Calculated properties

- bixbyite In₂O₃, K_In defect, S6-symmetric In site, charge -2: r²SCAN distance from K to O (the 6 nearest O) 2.51 Å